We ran r²SCAN on ordered Ga0.75Al0.25P0.25Sb0.75 (space group Pmm2) (remark: without LO-TO splitting) and found that its highest zone-center phonon frequency is 371 cm⁻¹.

We ran SevenNet-0 (machine-learned potential) on FeZn (space group Pm-3m) (remark: without LO-TO splitting) and found that its highest zone-center phonon frequency is 194 cm⁻¹.